compound, space group, functional, ρ_calc [g/cc], average nearest-neighbor distance ⟨d_NN⟩ [angstrom], lattice parameter a [angstrom], b [angstrom], lattice parameter c [angstrom], avg. NN distance at the Zr site (6 neighbors) [angstrom]
Nb2Se8WZr, Pmm2, r2SCAN+D3(BJ), 6.716, 2.583, 3.472, 12.93, 6.020, 2.663